Computed values

| Compound | System | Theory | Remark | E_B(O 1s) (adsorbate-free surface E_vac = 0, calibrated to one experimental line) [eV] | O 1s relative binding energy (substrate line set to zero) [eV] | Initial-state term of ΔE_B(O 1s) relative to the substrate line [eV] | Final-state term of ΔE_B(O 1s) relative to the substrate peak [eV] |
|---|---|---|---|---|---|---|---|
| hydroxylated monoclinic ZrO2(-111), with 4.5 bridging OH per nm² | O atom (in OS; bonded to S, and to Zr of the surface) of reacted SOCl2 (split into OS (on O and Zr), HCl (with H from the slab, on Zr) and Cl (on Zr)), coverage 0.75 per nm² | r2SCAN ΔSCF on r2SCAN+rVV10 geometries | its lab check passed, but had no case like this; other products may be lower | 536.61 | 1.95 | 1.11 | 0.84 |